| compound | space group | method | result |
|---|---|---|---|
| cubic MgPo2 | Pa-3, No. 205 | r²SCAN+rVV10 | field gradient Vzz (Mg) 0.28 ×10²¹ V/m²; field gradient's asymmetry (Mg) 0.00; quadrupole coupling size (Mg) 1.34 MHz; highest NQR line (Mg) 0.401 MHz; field gradient Vzz (Po) 150 ×10²¹ V/m²; field gradient's asymmetry (Po) 0.00 |
| monoclinic Zn4Mg3Ca2 | C2/m, No. 12 | r²SCAN | field gradient Vzz (Ca) -0.58 ×10²¹ V/m²; field gradient's asymmetry (Ca) 0.52; quadrupole coupling size (Ca) 0.574 MHz; highest NQR line (Ca) 0.120 MHz |
| triclinic C22H24O2 | P-1, No. 2 | r²SCAN+rVV10 | field gradient Vzz (O) -17.9 ×10²¹ V/m²; field gradient's asymmetry (O) 0.24; quadrupole coupling size (O) 11.1 MHz; highest NQR line (O) 3.29 MHz |
| triclinic C32H28Cu2N4O12 | P-1, No. 2 | r²SCAN+rVV10 | field gradient Vzz (Cu) -10.6 ×10²¹ V/m²; field gradient's asymmetry (Cu) 0.13; quadrupole coupling size (Cu) 56.4 MHz; highest NQR line (Cu) 28.3 MHz |